DFT results

Compound & Space group & Case & Functional & Remark & Result & lab value \\
\hline
Zr$_{3}$Ga$_{4}$ & Immm, no. 71 & - & MACE-MPA-0 (machine-learned potential) & - & volume 18.8 Å³/atom & - \\
LiNbFeSn & F$\bar{4}$3m, no. 216 & +1% biaxial strain in the (001) plane & r²SCAN & - & volume 14.5 Å³/atom & - \\
Mo$_{3}$Ge & Pm$\bar{3}$m, no. 221 & - & PBEsol & - & calculated band gap 0.00 eV & Mo3Ge (A15, Pm-3n): band gap = 0 eV (a metal, no gap) \\
Mn6S4SeTe & Cm & - & SOGGA & not the ground state & net magnetic moment 2.48 μB/atom & - \\
C$_{6}$H$_{4}$F$_{8}$N$_{2}$O$_{6}$ & P$\bar{1}$, no. 2 & at 2 GPa & HISS & - & calculated smallest direct gap 7.279 eV & - \\
K$_{4}$InBrCl$_{4}$ & Cm, no. 8 & -2.4% biaxial strain in the (001) plane & r²SCAN & doubtful & mean electron effective mass 0.62 m_e & - \\
C16H12S2 & P21 & - & SCC-DFTB+LJ (tight binding) & doubtful & hole mass (harmonic mean over directions) 6.243 m_e & - \\
Mg$_{4}$Ni$_{3}$In & P4/mmm, no. 123 & - & r²SCAN & - & density of states within about 0.2 eV of the Fermi level 0.446 states/eV per atom & - \\
Ta$_{4}$FeIr$_{3}$ & I4/mmm, no. 139 & - & PBEsol & - & density of states within about 0.2 eV of the Fermi level 0.879 states/eV per atom; shear modulus (Hill average) 90.43 GPa; Young's modulus (Hill average) 245.3 GPa; elastic constant C11 343.9 GPa; elastic constant C12 259.2 GPa; elastic constant C13 228.5 GPa & - \\
Sn$_{5}$SSe$_{8}$Te & P3m1, no. 156 & - & r2SCAN+D3(BJ) & - & volume 26.5 Å³/atom & - \\
C$_{10}$H$_{24}$P$_{2}$O$_{4}$ & C2/m, no. 12 & +2% uniaxial strain along [001] & RS-DDH & - & calculated band gap 6.83 eV & - \\
Nb$_{3}$Ti$_{2}$Mo$_{2}$ & R$\bar{3}$m, no. 166 & - & r²SCAN & - & density of states within about 0.2 eV of the Fermi level 1.085 states/eV per atom; shear modulus (Hill average) 52.65 GPa; Young's modulus (Hill average) 143.4 GPa; elastic constant C11 246.5 GPa; elastic constant C12 144.8 GPa; elastic constant C13 129.3 GPa & - \\
Pb4Cd2Te5Se & C2/m & -2% biaxial strain in the (001) plane & HSE06 & - & energy relative to the unstrained cell 5.193 meV/atom; mean in-plane stress, positive in tension -1.339 GPa & - \\
CuC2N3 & Cmcm & -2% uniaxial strain along [001] & rev-vdW-DF2 & - & mean electron effective mass 0.40 m_e & - \\
NaSrRhF6 & P312 & +0.8% biaxial strain in the (0001) plane & r²SCAN & - & volume 15.1 Å³/atom & - \\
BaRa2Ga3Si3H3 & R3 & - & rMS-RPBEl & - & mean electron effective mass 0.36 m_e & - \\
MgCd$_{3}$SSe$_{3}$ & P3m1, no. 156 & -3% biaxial strain in the (0001) plane & r²SCAN & - & mean electron effective mass 0.15 m_e & - \\
YScC$_{3}$N$_{6}$ & Cm, no. 8 & - & PBEsol & - & median energy of the optical transitions 5.997 eV & - \\
Li2RaSiSe4 & I-42m & on the lattice of Li2RaGeSe4 & HSE06 & - & calculated band gap 3.03 eV & - \\
TiO$_{2}$ & P6$_{2}$22, no. 180 & started as P6222 & r²SCAN & - & energy relative to the P63/mmc structure 3.34 meV/atom & - \\
Bi$_{2}$TeO$_{6}$ & Aea2, no. 41 & +0.75% biaxial strain in the (001) plane & PBEsol & - & volume 13.7 Å³/atom & - \\
Mn$_{2}$CoPt$_{2}$Pd$_{3}$ & Amm2, no. 38 & at 10 GPa & PBEsol+DMFT & - & largest lasting moment of a d shell in the paramagnet 3.788 μB; largest instantaneous moment of a d shell 3.914 μB & - \\
CsKI$_{2}$O$_{6}$ & Pm, no. 6 & +0.75% biaxial strain in the (001) plane & HSE06 & - & longest distance from K to its first shell of neighbours 3.721 Å; strain normal to the (001) plane -0.397 % & - \\
ZnMgSe$_{2}$ & P1, no. 1 & - & r²SCAN & - & formation energy -1.14 eV/atom & - \\
K$_{2}$PdO$_{2}$ & Cmc2$_{1}$, no. 36 & - & PBEsol & - & onset of strong absorption (10 per μm) 3.390 eV; refractive index at 589 nm 2.503; refractive index at 193 nm 1.262; extinction coefficient at 193 nm 1.044 & - \\
Mg$_{4}$Pt$_{3}$In & P4/mmm, no. 123 & - & LDA & doubtful: it includes the strain energy of another functional's geometry & formation energy -0.68 eV/atom & - \\
Cu2MnSiSSe3 & Cm & - & PBEsol & - & volume 20.3 Å³/atom & - \\
ordered Ba0.5Ca0.5O & P4/mmm & - & rigid-ion Morse (force field) & - & shear modulus (Hill average) 38.38 GPa; Young's modulus (Hill average) 97.63 GPa; elastic constant C11 119.7 GPa; elastic constant C12 69.01 GPa; elastic constant C13 25.35 GPa; elastic constant C33 163.5 GPa & - \\
Ag$_{2}$Se & Cmcm, no. 63 & - & r²SCAN & - & hole mass (harmonic mean over directions) 0.400 m_e; shear modulus (Hill average) 8.65 GPa; Young's modulus (Hill average) 23.49 GPa; Poisson's ratio (Hill average) 0.358; longitudinal speed of sound in a polycrystal 2.342 km/s & Ag2Se (P212121): hole mass = 0.54 m_e \\
CdHgSSe & Ima2 & +2% biaxial strain in the (001) plane & r²SCAN & - & longest distance from Hg to its first shell of neighbours 2.674 Å; strain normal to the (001) plane -3.072 % & - \\
Cu5AgNi2 & I4/mmm & - & PBEsol & - & formation energy 0.06 eV/atom & - \\
Ca2Pd2Ag & C2/c & - & PBEsol & - & formation energy -0.56 eV/atom & - \\